DFT results

Calculations on the gas-phase reaction Ge(mmp)2 → Ge(mmp) + mmp (mmp: 1-methoxy-2-methyl-2-propoxo) with r2SCAN-D4//PBE0-D3(BJ) (remark: not checked against measurements) yield a bond dissociation energy at 298 K (as an enthalpy) of 376.3 kJ mol⁻¹. Calculations on C bound to a monovacancy in V (vanadium metal) (space group Im-3m, cubic) (C next to 6 V) with r²SCAN (remark: run without spin, though r2SCAN would give the crystal moments; rough, from a coarse k-mesh) yield a relaxation volume ΔV_rel of -0.5 Å^3. With r2SCAN+rVV10//rev-vdW-DF2, we obtain for the reaction Ir(acac)2* + H* → Ir(acac)* + Hacac* on Si-terminated IrSi(011) (axes b < a < c) (Hacac: acetylacetone (enol), acac: acetylacetonate) (remark: this method puts whole depositions too far uphill) a ΔE_rxn (species adsorbed separately) of 0.08 eV. With ωB97X-D3(BJ), we obtain for the Al(CH₃)₂Cl + H → Al(CH₂)(CH₃)Cl + H₂ abstraction transition state in the gas phase (doublet path) an imaginary frequency ν‡ (absolute value) of 1470 cm-1, a net charge of the first reactant fragment from Hirshfeld population analysis of 0.02 e and a spin density summed over the first reactant's atoms of 0.57. With PBEsol + Landauer transport, we obtain for a pair of C11b WSi₂(110) leads with 7.1 × 10¹⁴ atoms cm⁻² of N between them (listed from the bottom up, close-packed rows parallel) (remark: the same calculation in r2SCAN missed its lab check on sharp joins of pure metals; an idealized interface; sensitive to the cell, as the crystal has few channels; a lower structure may exist) a RA of 11.8 fΩ m², a mean reflection coefficient for electrons of 61.9 % and a specific Landauer conductance (per unit area) of 0.05226 ×10¹⁵ S/m². Calculations on dissociative electron attachment to gas-phase LaI₃ yielding I⁻ and LaI₂ with B2GP-PLYP-D3(BJ)//ωB97X-D3(BJ) (remark: not checked against measurements) yield a 0 K thermochemical threshold energy of 0.94 eV. Calculations on polar orthorhombic (Pca21) ZrO2 with La on 6.25% of the cation sites, compensating vacancies on 1.56% of the O sites and uncompensated vacancies on 1.56% of the O sites (stress-free, one quasi-random Zr30La2O62 cell) with HSE (remark: not checked against measurements) yield a calculated energy gap (counting any defect levels) of 1.19 eV. Calculations on the gas-phase reaction Ge2H6 + H2O → GeH3(OH) + GeH4 with PBE0-D3(BJ) (remark: not checked against measurements) yield an enthalpy change of the reaction at 298 K of 21.4 kJ mol⁻¹ and an entropy of reaction, ΔS_rxn (T = 298 K, P = 1 bar) of 2 J/(mol K). With r2SCAN+rVV10, we obtain for Li and Si co-doped wurtzite GaN (12.5% and 25% of cation sites, respectively) (stress-free, one quasi-random Ga30Si12Li6N48 cell, single domain) (remark: this method missed its lab check) a piezoelectric modulus d33 of 2.7 pm/V, a piezoelectric modulus d31 of -1.3 pm/V, a piezoelectric modulus d15 of -2.7 pm/V and a film piezoelectric modulus d33,f under substrate clamping, along c of 2.06 pm/V. Calculations on an In atom (neighbours O at 2.13, 2.14, 2.16, 2.22 and 2.25 Å; H at 1.87 Å; nearest metal Ga at 3.07 Å; 1.87 Å from the defect) at interstitial H (charge -1; as H on metal; nearest metals In at 1.9 Å, In at 2.0 Å, In at 2.8 Å, In at 3.1 Å and In at 3.4 Å) in amorphous 2:2:1 indium-gallium-zinc oxide with LAK on r2SCAN geometries (remark: such values missed their lab check, which had only other elements; a learned potential made the glass; usually not the lowest form at this charge; the sign means little, as η is near 1) yield a quadrupole coupling constant C_Q of ¹¹⁵In of 119 MHz and a η (EFG) of 0.93. With rev-vdW-DF2//r2SCAN+rVV10, we obtain for the reaction Al* + 3 F* + HI(g) → Al vacancy + AlF2I(g) + HF(g) at a top Al atom (originally bonded to 2 O and 2 F) on amorphous Al₂O₃ surface with an F coverage of 7.2 nm⁻² (1.11 nm² cell) (remark: r2SCAN+rVV10 missed its lab check on which materials etch; one patch of a glass that a learned potential made; the surface is metastable, as it has a lower form) a ΔE_rxn per atom removed (overall reaction) of 3.11 eV. With HSE06 on r2SCAN geometries, we obtain for a Zn atom (bonded to 4 O at 1.88 to 2.04 Å) in amorphous 1:1:4 indium-gallium-zinc oxide (defect-free, quenched sample 2) (remark: such values missed their lab check; a learned potential made the glass) a QCC C_Q for Zn-67 of 32.5 MHz. Calculations on the reaction O-H* + MoO2Cl2 → O-MoO2Cl* + HCl at a full inhibitor layer of (dimethylamino)trimethylsilane (bound by SiMe3(NMe2) + H* → SiC3H9* + C2H7N; 2.7 per nm²) on amorphous MoO₃ with 4.1 × 10¹⁴ OH/cm² (model of Mo native oxide) (1.46 nm² cell, gas at 10 Pa) with transition-state theory on ωB97M-V//r2SCAN+rVV10 (remark: not checked against measurements; a surface atom is drawn up, over an unknown barrier; from a constrained structure, not a true saddle; one patch of a glass that a learned potential made; the products lie above the transition state; with estimated vibrations) yield a base-10 logarithm of the per-site net rate in s⁻¹ at 250 °C, assuming no competing reactions of -0.3, a base-10 logarithm of the per-site net rate in s⁻¹ at 400 °C, assuming no competing reactions of -0.5 and a base-10 logarithm of the per-site net rate in s⁻¹ at 550 °C, assuming no competing reactions of -0.6. With r2SCAN-D4//ωB97X-D3(BJ), we obtain for the gas-phase dissociative ionization e⁻ + AlMe(NEt2) → AlMe + NEt2⁺ (rearranged) + 2 e⁻ (remark: not checked against measurements) a 0 K thermochemical threshold energy of 7.70 eV. Calculations on Ti:Hf₀.₅Zr₀.₅O₂ in the antipolar Pbca phase, 12.5 cation% Ti (stress-free, one quasi-random Hf14Zr14Ti4O64 cell) with GGA-PBEsol (remark: not checked against measurements) yield an E − E_Pca2_1 of -9.2 meV per formula unit. Calculations on an ordered alloy with Ge on 1 of 8 Al sites in AlN (space group P63mc) (wurtzite structure, neutral Al7GeN8 cell of symmetry P3m1, in shear on (10-10) along [-12-10], other stresses relaxed) with RPBE (remark: not checked against measurements; earlier instabilities weren't tested) yield a τ_ideal (true shear stress, first peak) of 16.1 GPa, an engineering shear strain γ at the ideal shear strength of 24.5 % and an ideal shear strength change (τ_alloy − τ_host)/τ_host of -10.6 %. Calculations on O interstitial in a metal–insulator–metal stack of amorphous Al₂O₃ with Ru(0001) electrodes (1.4 Å from the electrode's outer plane at interface 1, 10.5×10¹³ per cm²) with r²SCAN (remark: one site in one model; includes a wider rearrangement of the stack; only its sign was checked against measurements) yield an electron injection barrier shift (positive = EWF increase) of -0.19 eV. With HSE06 on r2SCAN geometries, we obtain for a periodically ordered alloy containing 1 Al_Ga per 2 Ga lattice sites in GaN (gallium mononitride) (space group P6₃mc, hexagonal) (wurtzite structure, neutral GaAlN2 cell of symmetry P3m1, Al fills whole (0001) planes, in shear on (10-10) along [-12-10], other stresses relaxed) (remark: on a coarse k-mesh that may miss the band edges) a band gap at the r2SCAN peak stress (highest occupied to lowest unoccupied level, zero if the solute adds carriers) of 3.35 eV. Calculations on an In atom (with a share of the trapped electrons; neighbours O at 2.14, 2.17, 2.19, 2.21 and 2.24 Å; nearest metal Ga at 2.74 Å; 4.63 Å from the defect) at interstitial H (charge -1; as a hydroxyl; nearest metals Ga at 2.5 Å, Ga at 2.7 Å, In at 2.8 Å, Ga at 3.2 Å and Zn at 3.2 Å) in a-InGaZnO₄ with r2SCAN ΔSCF (remark: not checked against measurements; a learned potential made the glass; it may ionize in a larger cell; metals trap two of the electrons, and in HSE06 such forms are almost never as stable as charge +1; includes a lasting rearrangement of the glass; without the cell's charged background, about 0.2 eV higher per unit of positive charge) yield an In 3d core-level binding energy shift relative to the In average in the defect-free film of -0.54 eV. With r2SCAN-D4//ωB97X-D3(BJ), we obtain for the gas-phase reaction HfCp2Cl2 + cyclo[NHSiH2NHSiH2] → Hf(NHSiH2NHSiH2(cyclo[CHCHCHCHCH]))CpCl2 (second reactant: a molecular model of a silazane ring of two Si; surface modeled: silicon nitride) (remark: not checked against measurements; a structure keeps a stray imaginary mode) an enthalpy of activation at 298 K (singlet pathway, from separated reactants) of 84.2 kJ mol⁻¹. With PBE0-D3(BJ)//ωB97X-D3(BJ), we obtain for the BHCl + Cl channel of gas-phase BHCl₂ dissociation (remark: not checked against measurements) a BDE(0 K) of 5.17 eV. With RPBE at r2SCAN's lattice, we obtain for B on Si's site next to S on O's site in alpha-quartz SiO2 (space group P3221) (charge 0, C1 symmetry, local vibrational mode: the highest of 4, mainly a stretch of O-B) (remark: its lab check passed, but had no case like this) a mode frequency (harmonic) of 1212 cm-1. Calculations on a Ga atom (bonded to 5 O; to 4 O without the defect; 3.04 Å from the defect) at interstitial H (charge -1; as a hydroxyl; nearest metals Ga at 2.5 Å, Ga at 2.5 Å, Zn at 2.9 Å, Ga at 3.0 Å and Ga at 3.2 Å) in amorphous Ga-Zn-O with Ga:Zn = 2:1 with r²SCAN (remark: not checked against measurements; a learned potential made the glass; metals trap two of the electrons, and in HSE06 such forms are almost never as stable as charge +1; includes a lasting rearrangement of the glass; without the cell's charged background, about 0.2 eV higher per unit of positive charge; with the core hole its sign may differ) yield a ΔE_B(Ga 1s, initial state) with respect to the pristine-film Ga average of 0.36 eV and a Ga 1s BE shift (initial state only, same atom, defective minus pristine) of 0.09 eV. With RPBE//r2SCAN+rVV10, we obtain for the reaction O-H* + Sn(NMe2)4 → O-Sn(NMe2)3* + HNMe2 (first ligand exchange) on hydroxylated m-HfO₂(001) (7.6 bridging OH nm⁻²) (1.06 nm² cell) (remark: not checked against measurements) an adsorption energy of the reactant before it reacts (negative values mean binding) of 1.18 eV, a reaction energy from separated reactants to separated products of 0.42 eV, a best-site reaction energy including product desorption, from separated reactants to separated products (best of the sites found) of 0.12 eV, a reaction energy from separated reactants to adsorbed products, before desorption of 0.99 eV and an E_des of the gaseous product of -0.57 eV. Calculations on the reaction Ga(CH3)2* → GaCH3* + CH3* (decomposition of an adsorbed fragment; the group's CH3 moves to a surface Ga atom that is bonded to its site, and its Ga atom bonds to a surface As atom that is two bonds from its site) at two bonded surface atoms (Ga-CH3 and As-Ga(CH3)2) on otherwise adsorbate-free GaAs(110) surface (1.35 nm² cell) with transition-state theory on rev-vdW-DF2//r2SCAN+rVV10 (remark: r2SCAN+rVV10 missed its lab check on barriers; a lower path may exist) yield a decadic logarithm of the kinetic constant for passing over the barrier, k in s⁻¹, at 400 °C of 7.4, a decadic logarithm of the kinetic constant for passing over the barrier, k in s⁻¹, at 550 °C of 8.4 and a decadic logarithm of the kinetic constant for passing over the barrier, k in s⁻¹, at 700 °C of 9.0. With r2SCAN+rVV10, we obtain for one W atom on free-standing monolayer 1H-WSe2 with O in place of one Se of the upper face (where it lands from above) (remark: this method missed its lab check) a z coordinate relative to the sheet's mid-plane of 1.70 angstrom. With LAK + Landauer transport, we obtain for the C11b MoSi2(110) / one sheet of graphene / C11b MoSi2(110) junction (listed from the bottom up, matched at 4:13:4 surface cells, strained by up to 1.1%, each crystal's close-packed rows turned from the last one's by 16° then 16°, taking the sheet's zigzag rows) (remark: the same calculation in r2SCAN missed its lab check on sharp joins of pure metals; an idealized interface; sensitive to the cell, as the crystal has few channels) a RA of 16.6 fΩ m², a mean reflection coefficient for electrons of 64.0 % and a specific Landauer conductance (per unit area) of 0.03846 ×10¹⁵ S/m². Calculations on the reaction Ti(CH3)2Cp2(g) + 3 [Al(CH3)2Cl]2(g) + 13/2 H2(g) → Al3Ti(s) + 3 Al(CH3)Cl2(g) + 2 CpH(g) + 11 CH4(g) with ωB97M-V with measured sublimation enthalpies and rev-vdW-DF2's formation energy of the solid (remark: this method missed its lab check) yield a Δ_rH(298 K) of -1.84 eV. With harmonic transition-state theory on rev-vdW-DF2, we obtain for decomposition of surface-bound SiCl₂N(CH₃)₂ to SiClN(CH₃)₂* and Cl* on Ru/Si-terminated CsCl-type RuSi (110) (remark: this method missed its lab check on barriers) a log10 of the forward rate constant in s⁻¹ at 200 °C of 7.9, a log10 of the forward rate constant in s⁻¹ at 300 °C of 8.9, a log10 of the forward rate constant in s⁻¹ at 400 °C of 9.6 and a log10 of the reverse rate constant in s⁻¹ at 300 °C, per site at unit coverages of 9.8. Calculations on F atom elimination from CrOF₄ upon gas-phase electron capture to leave the CrOF₃⁻ anion with B2GP-PLYP-D3(BJ)//ωB97X-D3(BJ) (remark: not checked against measurements) yield a 0 K thermochemical threshold energy of -0.80 eV. Calculations on the gas-phase dissociative ionization e⁻ + SiCl(OMe) → Si(OMe)⁺ + Cl + 2 e⁻ with B2GP-PLYP-D3(BJ)//ωB97X-D3(BJ) (remark: not checked against measurements) yield a 0 K thermochemical threshold energy of 10.74 eV. With r²SCAN, we obtain for regular O atom near the a-HfO₂/a-In₃GaZn₂O₈ interface (2.8 Å into the amorphous In3GaZn2O8 from interface 2, total charge +1, reaction: O-H → H on another O, sought towards the channel's middle) (remark: one path at one site in one model; an end point may not be fully relaxed; the start is hardly a minimum; the products have a lower arrangement; not checked against measurements) a ΔE_rxn of -0.43 eV.